First-principles data

1. tetragonal NbCo$_{3}$Al$_{2}$ [P4/mmm, No. 123], at 10 GPa: HSEsol minimum optical phonon frequency ω$_{min}$ at the Γ point (imaginary modes negative) 152.5 cm-1
2. orthorhombic PtZn$_{2}$Cu [Cmmm, No. 65]: PBEsol incompressibility 170 GPa